crystal & case & method & remark & result \\
\hline
α-cristobalite SiO$_2$(101) surface with 4.9 single silanols/nm² & etch step (*O)SnF3 + HF(g) + H2O(g) → *OH + H2O(g) + SnF4(g) (HF breaking the last Sn-O back bond, with H2O as the proton's relay; once the site has reacted with 2 HF; Sn in place of the reacting Si atom; the site also has a dative bond to *OH), 1.63 nm² surface cell & HSE06-D3(BJ)//r2SCAN+rVV10 & not checked against measurements; a better way to the gas may need less; other bonds change too & energy required to desorb both gaseous products 2.12 eV \\
α-PbO2-type TiO2 with 2 Pb for Ti and 2 O vacancies in 8 formula units & lowest-energy config. found, stress σ = 0, s.g. P1 & r2SCAN+rVV10 & not checked against measurements; the α-PbO2-type cell is probably only metastable; the α-PbO2-type cell is partly reconstructed; the α-PbO2-type cell's phonons weren't tested & shortest cell length 4.847 Å; intermediate lattice parameter 5.127 Å; largest unit cell length 5.491 Å; V per formula unit 33.89 Å³; maximum atomic offset with respect to the ideal structure 0.97 Å \\
a-In$_2$O$_3$ & In atom (bonded to 6 O; to 5 O without the defect; 2.87 Å from the defect) at interstitial H (charge -1; as a hydroxyl; nearest metals In at 2.7 Å, In at 2.9 Å, In at 2.9 Å, In at 3.0 Å and In at 3.2 Å) & r2SCAN & such values missed their lab check, which had only other elements; a learned potential made the glass; the structure isn't a minimum in HSE06; it may ionize in a larger cell; metals trap two of the electrons, and in HSE06 such forms are almost never as stable as charge +1; includes a lasting rearrangement of the glass; the sign means little, as η is near 1 & nuclear quadrupole interaction constant C_Q(¹¹⁵In) 110 MHz; EFG asymmetry parameter η 0.90 \\
diamond cubic Si & Cu$_{i}$-Al$_{Si}$ complex, charge 0, atom: Si with 3 Si at 2.35 to 2.37 Å, 1 Al at 2.47 Å and 1 Cu at 2.66 Å, 2.5 Å from the defect & PBEsol ΔSCF on r2SCAN geometries & such values missed their lab check; one k-point can split like atoms by about 0.3 eV; the frozen core may make Si's shifts 10 to 20% too large & change in silicon 2p binding energy from its perfect-crystal value -0.28 eV \\